First-principles data

Within binary-encounter-Bethe (BEB) theory on Hartree-Fock orbitals with an ωB97M-V threshold, gaseous Co(allyl)(CO) (name: (allyl)(carbonyl)cobalt) (remark: not checked against measurements; its ionization threshold is unsure; Hartree-Fock's electronic state may differ from DFT's) is found to have a total cross section for ionization by electron impact at 8 eV of 0.115 Å², a total cross section for ionization by electron impact at 10 eV of 0.625 Å², a total cross section for ionization by electron impact at 12 eV of 1.19 Å², a total cross section for ionization by electron impact at 15 eV of 2.06 Å², a total cross section for ionization by electron impact at 20 eV of 4.23 Å² and a total cross section for ionization by electron impact at 30 eV of 7.88 Å². Within binary-encounter-Bethe (BEB) theory on Hartree-Fock orbitals with an ωB97M-V threshold, gaseous Zr(OEt)2 (name: diethoxozirconium) (remark: not checked against measurements; Hartree-Fock's electronic state may differ from DFT's; a ground state's spin is unsure; spin-contaminated) is found to have a total cross section for ionization by electron impact at 8 eV of 1.32 Å², a total cross section for ionization by electron impact at 10 eV of 2.35 Å², a total cross section for ionization by electron impact at 12 eV of 3.13 Å², a total cross section for ionization by electron impact at 15 eV of 4.82 Å², a total cross section for ionization by electron impact at 20 eV of 8.43 Å² and a total cross section for ionization by electron impact at 30 eV of 13.8 Å². gaseous SiMe2(iBu) (name: isobutyldimethylsilicon) was studied in binary-encounter-Bethe (BEB) theory on Hartree-Fock orbitals with an ωB97M-V threshold (remark: not checked against measurements), where its total cross section for ionization by electron impact at 8 eV equals 0.248 Å², its total cross section for ionization by electron impact at 10 eV equals 0.682 Å², its total cross section for ionization by electron impact at 12 eV equals 1.16 Å², its total cross section for ionization by electron impact at 15 eV equals 2.77 Å², its total cross section for ionization by electron impact at 20 eV equals 7.35 Å² and its total cross section for ionization by electron impact at 30 eV equals 13.9 Å². gaseous Rh(NH3) (name: amminerhodium) was studied in binary-encounter-Bethe (BEB) theory on Hartree-Fock orbitals with an ωB97M-V threshold (remark: not checked against measurements; Hartree-Fock's electronic state may differ from DFT's), where its total cross section for ionization by electron impact at 8 eV equals 0.903 Å², its total cross section for ionization by electron impact at 10 eV equals 1.65 Å², its total cross section for ionization by electron impact at 12 eV equals 2.58 Å², its total cross section for ionization by electron impact at 15 eV equals 3.88 Å², its total cross section for ionization by electron impact at 20 eV equals 5.61 Å² and its total cross section for ionization by electron impact at 30 eV equals 7.85 Å². Within binary-encounter-Bethe (BEB) theory on Hartree-Fock orbitals with an ωB97M-V threshold, gaseous WCp2 (name: bis(cyclopentadienyl)tungsten) (remark: not checked against measurements; Hartree-Fock's electronic state may differ from DFT's) is found to have a total cross section for ionization by electron impact at 8 eV of 0.561 Å², a total cross section for ionization by electron impact at 10 eV of 1.94 Å², a total cross section for ionization by electron impact at 12 eV of 4.03 Å², a total cross section for ionization by electron impact at 15 eV of 6.97 Å², a total cross section for ionization by electron impact at 20 eV of 12.6 Å² and a total cross section for ionization by electron impact at 30 eV of 20.7 Å². gaseous AlMe(NH3) (name: ammine(methyl)aluminium) was studied in binary-encounter-Bethe (BEB) theory on Hartree-Fock orbitals with an ωB97M-V threshold (remark: not checked against measurements), where its total cross section for ionization by electron impact at 8 eV equals 0.905 Å², its total cross section for ionization by electron impact at 10 eV equals 2.04 Å², its total cross section for ionization by electron impact at 12 eV equals 2.99 Å², its total cross section for ionization by electron impact at 15 eV equals 4.35 Å², its total cross section for ionization by electron impact at 20 eV equals 6.48 Å² and its total cross section for ionization by electron impact at 30 eV equals 9.11 Å². gaseous HfBr (name: hafnium monobromide) was studied in binary-encounter-Bethe (BEB) theory on Hartree-Fock orbitals with an ωB97M-V threshold (remark: not checked against measurements; its ionization threshold is unsure; Hartree-Fock's electronic state may differ from DFT's), where its total cross section for ionization by electron impact at 8 eV equals 0.283 Å², its total cross section for ionization by electron impact at 10 eV equals 1.28 Å², its total cross section for ionization by electron impact at 12 eV equals 2.28 Å², its total cross section for ionization by electron impact at 15 eV equals 4.23 Å², its total cross section for ionization by electron impact at 20 eV equals 6.63 Å² and its total cross section for ionization by electron impact at 30 eV equals 8.90 Å². Within binary-encounter-Bethe (BEB) theory on Hartree-Fock orbitals with an ωB97M-V threshold, gaseous Rh(N2) (name: (dinitrogen)rhodium) (remark: not checked against measurements; Hartree-Fock's electronic state may differ from DFT's) is found to have a total cross section for ionization by electron impact at 8 eV of 0.143 Å², a total cross section for ionization by electron impact at 10 eV of 0.591 Å², a total cross section for ionization by electron impact at 12 eV of 1.09 Å², a total cross section for ionization by electron impact at 15 eV of 2.13 Å², a total cross section for ionization by electron impact at 20 eV of 3.60 Å² and a total cross section for ionization by electron impact at 30 eV of 5.82 Å². Within binary-encounter-Bethe (BEB) theory on Hartree-Fock orbitals with an ωB97M-V threshold, gaseous SiMe2(NC4H8) (name: dimethyl(pyrrolidino)silicon) (remark: not checked against measurements) is found to have a total cross section for ionization by electron impact at 8 eV of 0.404 Å², a total cross section for ionization by electron impact at 10 eV of 0.859 Å², a total cross section for ionization by electron impact at 12 eV of 1.45 Å², a total cross section for ionization by electron impact at 15 eV of 3.19 Å², a total cross section for ionization by electron impact at 20 eV of 7.79 Å² and a total cross section for ionization by electron impact at 30 eV of 14.6 Å². gaseous Rh(NO) (name: nitrosylrhodium) was studied in binary-encounter-Bethe (BEB) theory on Hartree-Fock orbitals with an ωB97M-V threshold (remark: not checked against measurements; its ionization threshold is unsure; Hartree-Fock's electronic state may differ from DFT's), where its total cross section for ionization by electron impact at 8 eV equals 0.000226 Å², its total cross section for ionization by electron impact at 10 eV equals 0.301 Å², its total cross section for ionization by electron impact at 12 eV equals 1.14 Å², its total cross section for ionization by electron impact at 15 eV equals 2.38 Å², its total cross section for ionization by electron impact at 20 eV equals 4.07 Å² and its total cross section for ionization by electron impact at 30 eV equals 6.55 Å². Within binary-encounter-Bethe (BEB) theory on Hartree-Fock orbitals with an ωB97M-V threshold, gaseous MoCp2Br (name: bromobis(cyclopentadienyl)molybdenum) (remark: not checked against measurements; its ionization threshold is unsure; Hartree-Fock's electronic state may differ from DFT's) is found to have a total cross section for ionization by electron impact at 8 eV of 0.512 Å², a total cross section for ionization by electron impact at 10 eV of 1.52 Å², a total cross section for ionization by electron impact at 12 eV of 3.77 Å², a total cross section for ionization by electron impact at 15 eV of 7.36 Å², a total cross section for ionization by electron impact at 20 eV of 13.7 Å² and a total cross section for ionization by electron impact at 30 eV of 22.7 Å². gaseous W(C2Me2)(CO)4 (name: (2-butyne)tetracarbonyltungsten) was studied in binary-encounter-Bethe (BEB) theory on Hartree-Fock orbitals with an ωB97M-V threshold (remark: not checked against measurements; Hartree-Fock's electronic state may differ from DFT's), where its total cross section for ionization by electron impact at 8 eV equals 0.135 Å², its total cross section for ionization by electron impact at 10 eV equals 0.845 Å², its total cross section for ionization by electron impact at 12 eV equals 2.01 Å², its total cross section for ionization by electron impact at 15 eV equals 3.88 Å², its total cross section for ionization by electron impact at 20 eV equals 7.87 Å² and its total cross section for ionization by electron impact at 30 eV equals 15.4 Å². gaseous Ti(SH) (name: (sulfanyl)titanium) was studied in binary-encounter-Bethe (BEB) theory on Hartree-Fock orbitals with an ωB97M-V threshold (remark: not checked against measurements; its ionization threshold is unsure; Hartree-Fock's electronic state may differ from DFT's), where its total cross section for ionization by electron impact at 8 eV equals 0.436 Å², its total cross section for ionization by electron impact at 10 eV equals 1.15 Å², its total cross section for ionization by electron impact at 12 eV equals 2.26 Å², its total cross section for ionization by electron impact at 15 eV equals 3.88 Å², its total cross section for ionization by electron impact at 20 eV equals 5.94 Å² and its total cross section for ionization by electron impact at 30 eV equals 8.01 Å². gaseous CuCp(NMe3) (name: (cyclopentadienyl)(trimethylamine)copper) was studied in binary-encounter-Bethe (BEB) theory on Hartree-Fock orbitals with an ωB97M-V threshold (remark: not checked against measurements; its ionization threshold is unsure; Hartree-Fock's electronic state may differ from DFT's), where its total cross section for ionization by electron impact at 8 eV equals 0.652 Å², its total cross section for ionization by electron impact at 10 eV equals 1.67 Å², its total cross section for ionization by electron impact at 12 eV equals 2.57 Å², its total cross section for ionization by electron impact at 15 eV equals 4.31 Å², its total cross section for ionization by electron impact at 20 eV equals 8.60 Å² and its total cross section for ionization by electron impact at 30 eV equals 15.7 Å². Within binary-encounter-Bethe (BEB) theory on Hartree-Fock orbitals with an ωB97M-V threshold, gaseous Ag(PF3) (name: (trifluorophosphine)silver) (remark: not checked against measurements; Hartree-Fock's electronic state may differ from DFT's) is found to have a total cross section for ionization by electron impact at 8 eV of 0.348 Å², a total cross section for ionization by electron impact at 10 eV of 0.881 Å², a total cross section for ionization by electron impact at 12 eV of 1.30 Å², a total cross section for ionization by electron impact at 15 eV of 1.93 Å², a total cross section for ionization by electron impact at 20 eV of 3.34 Å² and a total cross section for ionization by electron impact at 30 eV of 6.07 Å². Within binary-encounter-Bethe (BEB) theory on Hartree-Fock orbitals with an ωB97M-V threshold, gaseous GaMe(OMe) (name: methoxo(methyl)gallium) (remark: not checked against measurements) is found to have a total cross section for ionization by electron impact at 8 eV of 0.0504 Å², a total cross section for ionization by electron impact at 10 eV of 0.330 Å², a total cross section for ionization by electron impact at 12 eV of 0.662 Å², a total cross section for ionization by electron impact at 15 eV of 1.56 Å², a total cross section for ionization by electron impact at 20 eV of 3.72 Å² and a total cross section for ionization by electron impact at 30 eV of 6.88 Å². Within binary-encounter-Bethe (BEB) theory on Hartree-Fock orbitals with an ωB97M-V threshold, gaseous Ir(acac)(cod) (name: (acetylacetonato)(1,5-cyclooctadiene)iridium) (remark: not checked against measurements; Hartree-Fock's electronic state may differ from DFT's) is found to have a total cross section for ionization by electron impact at 8 eV of 0.235 Å², a total cross section for ionization by electron impact at 10 eV of 0.953 Å², a total cross section for ionization by electron impact at 12 eV of 2.69 Å², a total cross section for ionization by electron impact at 15 eV of 6.29 Å², a total cross section for ionization by electron impact at 20 eV of 14.2 Å² and a total cross section for ionization by electron impact at 30 eV of 26.5 Å². gaseous NbOBr (name: bromooxoniobium) was studied in binary-encounter-Bethe (BEB) theory on Hartree-Fock orbitals with an ωB97M-V threshold (remark: not checked against measurements; Hartree-Fock's electronic state may differ from DFT's), where its total cross section for ionization by electron impact at 8 eV equals 0.00294 Å², its total cross section for ionization by electron impact at 10 eV equals 0.244 Å², its total cross section for ionization by electron impact at 12 eV equals 0.766 Å², its total cross section for ionization by electron impact at 15 eV equals 2.36 Å², its total cross section for ionization by electron impact at 20 eV equals 4.87 Å² and its total cross section for ionization by electron impact at 30 eV equals 7.76 Å². gaseous InCl(NMe2)2 (name: chlorobis(dimethylamido)indium) was studied in binary-encounter-Bethe (BEB) theory on Hartree-Fock orbitals with an ωB97M-V threshold (remark: not checked against measurements), where its total cross section for ionization by electron impact at 8 eV equals 0.00294 Å², its total cross section for ionization by electron impact at 10 eV equals 0.414 Å², its total cross section for ionization by electron impact at 12 eV equals 1.05 Å², its total cross section for ionization by electron impact at 15 eV equals 3.05 Å², its total cross section for ionization by electron impact at 20 eV equals 7.66 Å² and its total cross section for ionization by electron impact at 30 eV equals 14.5 Å². gaseous Mo(iPrCp)2H2 (name: dihydridobis(isopropylcyclopentadienyl)molybdenum) was studied in binary-encounter-Bethe (BEB) theory on Hartree-Fock orbitals with an ωB97M-V threshold (remark: not checked against measurements; Hartree-Fock's electronic state may differ from DFT's), where its total cross section for ionization by electron impact at 8 eV equals 0.641 Å², its total cross section for ionization by electron impact at 10 eV equals 1.58 Å², its total cross section for ionization by electron impact at 12 eV equals 3.71 Å², its total cross section for ionization by electron impact at 15 eV equals 7.88 Å², its total cross section for ionization by electron impact at 20 eV equals 17.1 Å² and its total cross section for ionization by electron impact at 30 eV equals 30.6 Å². gaseous SnMe3(NHtBu) (name: (tert-butylamido)trimethyltin) was studied in binary-encounter-Bethe (BEB) theory on Hartree-Fock orbitals with an ωB97M-V threshold (remark: not checked against measurements), where its total cross section for ionization by electron impact at 8 eV equals 0.0152 Å², its total cross section for ionization by electron impact at 10 eV equals 0.415 Å², its total cross section for ionization by electron impact at 12 eV equals 1.12 Å², its total cross section for ionization by electron impact at 15 eV equals 3.13 Å², its total cross section for ionization by electron impact at 20 eV equals 9.01 Å² and its total cross section for ionization by electron impact at 30 eV equals 17.5 Å². gaseous SiBr(OMe)2 (name: bromodimethoxosilicon) was studied in binary-encounter-Bethe (BEB) theory on Hartree-Fock orbitals with an ωB97M-V threshold (remark: not checked against measurements), where its total cross section for ionization by electron impact at 8 eV equals 0.00370 Å², its total cross section for ionization by electron impact at 10 eV equals 0.267 Å², its total cross section for ionization by electron impact at 12 eV equals 0.632 Å², its total cross section for ionization by electron impact at 15 eV equals 2.07 Å², its total cross section for ionization by electron impact at 20 eV equals 5.07 Å² and its total cross section for ionization by electron impact at 30 eV equals 9.76 Å². Within binary-encounter-Bethe (BEB) theory on Hartree-Fock orbitals with an ωB97M-V threshold, gaseous Si(OEt)3 (name: triethoxosilicon) (remark: not checked against measurements) is found to have a total cross section for ionization by electron impact at 8 eV of 0.0954 Å², a total cross section for ionization by electron impact at 10 eV of 0.377 Å², a total cross section for ionization by electron impact at 12 eV of 0.621 Å², a total cross section for ionization by electron impact at 15 eV of 2.02 Å², a total cross section for ionization by electron impact at 20 eV of 6.45 Å² and a total cross section for ionization by electron impact at 30 eV of 13.9 Å². Within binary-encounter-Bethe (BEB) theory on Hartree-Fock orbitals with an ωB97M-V threshold, gaseous Pt(PMe3) (name: (trimethylphosphine)platinum) (remark: not checked against measurements; its ionization threshold is unsure; Hartree-Fock's electronic state may differ from DFT's) is found to have a total cross section for ionization by electron impact at 8 eV of 0.332 Å², a total cross section for ionization by electron impact at 10 eV of 1.35 Å², a total cross section for ionization by electron impact at 12 eV of 2.76 Å², a total cross section for ionization by electron impact at 15 eV of 5.04 Å², a total cross section for ionization by electron impact at 20 eV of 9.43 Å² and a total cross section for ionization by electron impact at 30 eV of 15.4 Å².